Formula; System; Functional; Remark; Result
O-vacancy defect near the interface between Al2O3 and Ge(001); 6.0 Å into the amorphous Al2O3 from interface 1, the upper (001) face of Ge against Al2O3, at a site bonded to 3 Al; hybrid DFT (HSE06); "one site in one model; one charge is only metastable; includes a wider rearrangement of the stack; this method missed its lab check"; "E(+1/0) − EV, with EV of Ge 1.31 eV; (+1/0) charge transition level below the CBM of Ge -0.64 eV; Et − Ev (+1/0), a-Al2O3 3.57 eV; conduction band minimum of amorphous Al2O3 minus the (+1/0) charge transition level 1.86 eV"
non-crystalline In-Ga oxide of metal composition In:Ga = 1:1; "O atom (bonded to 3 In and 1 Ga; 3.14 Å from the defect) at an O vacancy (charge 0; the missing O was bonded to 3 In and 1 Ga; nearest metals In at 1.7 Å, In at 2.0 Å, In at 2.4 Å, Ga at 2.4 Å and Ga at 3.4 Å)"; LAK on r2SCAN geometries; "such values missed their lab check; a learned potential made the glass; the sign means little, as η is near 1"; NQCC C_Q for ¹⁷O -3.29 MHz
gas-phase protolysis of the rhodium amidinate Rh(Me-amd)(CO)2 by CH3SH to give Rh(CH3S)(CO)2 + HMe-amd; HMe-amd: N,N'-dimethylacetamidine, Me-amd: N,N'-dimethylacetamidinate; ωB97M-V//ωB97X-D3(BJ); -; "Eckart-barrier tunneling enhancement factor at the highest saddle point at 100 °C 1; Eckart-barrier tunneling enhancement factor at the highest saddle point at 200 °C 1; Eckart-barrier tunneling enhancement factor at the highest saddle point at 300 °C 1; Eckart-barrier tunneling enhancement factor at the highest saddle point at 400 °C 1"
C interstitial near the Al2O3/4H-SiC(0001) interface; 1.0 Å into the amorphous Al2O3 from interface 1, the Si face, (0001), of 4H-SiC against Al2O3, bonded to 1 O + 1 Si at charge +2, bonded to 1 Al + 1 H + 1 O + 1 Si at charge -2; hybrid DFT (HSE06); "one site in one model; the defect moves or rebonds away from this site; this method missed its lab check"; isotropic part of the 29Si hyperfine tensor at the atom with the largest spin, charge state -1 -543.0 MHz
reaction Cu(iPr-amd)* + H* → Cu* + HiPr-amd* on Al-terminated θ-CuAl2(001) precovered with 16.4 H per nm²; 1.83 nm² cell, HiPr-amd: N,N'-diisopropylacetamidine, iPr-amd: N,N'-diisopropylacetamidinate; harmonic transition-state theory on optB88-vdW//rev-vdW-DF2; "the same calculation in rev-vdW-DF2 missed its lab check on clean surfaces' barriers; the surface itself rearranges; the layer rearranges into a higher form than its reference, and a lower one may exist; the barrier may be too high, as the path starts above the reactants' lowest state; may include a further rebuilding of the surface; the barrier may be too low, as DFT didn't follow the whole path; may be too fast, as any rise to the separated fragments isn't counted"; "common logarithm of the rate constant of the forward reaction in s⁻¹ per site, at 200 °C and unit coverages -13.2; common logarithm of the rate constant of the forward reaction in s⁻¹ per site, at 300 °C and unit coverages -8.5; common logarithm of the rate constant of the forward reaction in s⁻¹ per site, at 400 °C and unit coverages -5.2"
a Si dangling bond (backed by three N) with added H near the interface of Si3N4 on the polar faces of GaN; 1.0 Å into the amorphous Si3N4 from interface 2, the N face, (000-1), of GaN against Si3N4; DFT (r2SCAN); "one site in one model; a lower structure may be missing; a form with H as a separate proton is probably lower; not checked against measurements"; "H dissociation energy to an interstitial site 1.8 Å into a-Si3N4, EF at the GaN VBM (positive if bound) -3.62 eV; H passivation (binding) energy vs. interstitial H at 1.8 Å depth in amorphous Si3N4, EF − EV = Eg/2 in GaN, positive if bound -1.26 eV"
Ge dangling-bond center with three Ge-O back bonds near the interface of nitrided GeO2 on (001)-oriented Ge; 5.1 Å into the amorphous GeO2 from interface 1, total charge 0, reaction: Ge• + HCl → Ge-Cl + H; DFT (r2SCAN); "one path at one site in one model; the released atom ends up bonded, not free; not checked against measurements"; "initial-state energy, EIS, with the lone neutral dangling bond and HCl in the gas phase as the energy zero 0.24 eV; ΔETS vs. DB⁰ + HCl(g) 1.10 eV; EFS relative to neutral DB + HCl(g) 0.00 eV"
monoclinic HfO2; complex formed by an In dopant on a Hf site and H in an interstitial position, in its lowest form at each charge; DD-r2SCAN; not checked against measurements; "trap level Et − Ev (+/0) 0.82 eV; dε(+1/0)/dP, referenced to the VBM -3 meV/GPa; rate of change with pressure of EC − ET for the (+1/0) level 10 meV/GPa"
non-crystalline In-Zn oxide of metal composition In:Zn = 1:5; "Zn atom (with a share of the trapped electrons; neighbours O at 1.98, 2.05 and 2.12 Å; nearest metal Zn at 2.37 Å; 2.39 Å from the defect) at interstitial H (charge -1; as a hydroxyl; nearest metals Zn at 2.4 Å, Zn at 2.5 Å, Zn at 2.7 Å, Zn at 2.8 Å and Zn at 2.8 Å)"; HSE06 on r2SCAN geometries; "such values missed their lab check; a learned potential made the glass; it may ionize in a larger cell; metals trap two of the electrons, and in HSE06 such forms are almost never as stable as charge +1"; "⁶⁷Zn quadrupolar coupling constant C_Q 24.7 MHz; quadrupole asymmetry parameter η 0.41"
amorphous SiO2 on β-Ga2O3(-201); "O atom (bonded to 2 Si at 1.62 Å with an angle of 165°; 5.5 Å from the defect's centre; 4.3 Å into the amorphous SiO2 from the interface) at an O vacancy (charge 0; 1.3 Å into the amorphous SiO2 from the interface) in a stack"; r2SCAN ΔSCF on HSE06 geometries; "atoms' shifts narrowly missed their lab check; one small model of the interface"; ΔEB(O 1s) relative to the same atom in the defect-free system -0.24 eV
non-crystalline Ga-Zn oxide of metal composition Ga:Zn = 1:5; "O atom (bonded to 1 Ga and 3 Zn; to 1 Ga and 2 Zn without the defect; 3.00 Å from the defect) at an O vacancy holding one H (charge +1; as H on metal; the missing O was bonded to 4 Zn; nearest metals Zn at 1.8 Å, Zn at 1.9 Å, Zn at 2.6 Å, Zn at 2.7 Å and Zn at 3.1 Å)"; LAK on r2SCAN geometries; "such values missed their lab check; a learned potential made the glass"; NQCC C_Q for ¹⁷O 2.47 MHz
non-crystalline Ga-Zn oxide of metal composition Ga:Zn = 2:1; "Zn atom (with a share of the trapped electrons; neighbours O at 1.94, 2.12 and 2.13 Å; nearest metal Ga at 2.39 Å; 4.01 Å from the defect) at interstitial H (charge -1; as a hydroxyl; nearest metals Ga at 2.5 Å, Zn at 2.5 Å, Ga at 2.5 Å, Ga at 2.7 Å and Ga at 2.8 Å)"; HSE06 on r2SCAN geometries; "such values missed their lab check; a learned potential made the glass; metals trap two of the electrons; the sign means little, as η is near 1"; "⁶⁷Zn quadrupolar coupling constant C_Q -23.2 MHz; quadrupole asymmetry parameter η 0.93"